C10H6Br2AgI4N2 in #2 by r2SCAN+D3(BJ) → first-shell N bond distance (max.) 1.338 angstrom
Ti5W3CN3 in #44, external pressure of 8 GPa by r²SCAN → first-shell N bond distance (max.) 2.123 angstrom, ΔV/V0 -2.885 %